{"compound": "hafnium zirconium carbide Hf4ZrC5", "space_group": "I4/m", "method": "r2SCAN", "density [g/cm³]": 11.40, "energy above competing phases [meV/atom]": 3, "cohesive energy [eV/atom]": 7.99, "states at Fermi level [per eV per atom]": 0.12}
{"compound": "Nb2Mn4Al3C3", "space_group": "Cmcm", "method": "r2SCAN", "energy of formation [eV/atom]": -0.34}